Calculated properties

When wurtzite BAs is calculated with HSE06+SOC, the σ$_{a}$/τ (undoped, 900 K) is 0.00027 ×10¹⁸ per Ω m s and the intrinsic c-axis conductivity per unit relaxation time (σ$_{c}$/τ) at T = 900 K is 0.00010 ×10¹⁸ per Ω m s.

We ran r2SCAN and r2SCAN+rVV10 on DySI (Pmmn) and found that its static dielectric constant is 9.2.